## Sb incorporated on the Si sublattice at the NiSi2/3C-SiC coincidence interface (both crystals (111)-oriented and Si-terminated), solute in place of Si, 2.6 Å away from the interface plane, areal density one solute per 1.13 nm², 9:13 cell matching, rotation angle 13.9°, SiC in-plane strains of 2.9% and 2.9%
DFT-r2SCAN results
remark: not checked against measurements; an idealized interface, with no sites tried inside the SiC
segregation energy from a substitutional site in bulk NiSi2 (negative if bound): 0.00 eV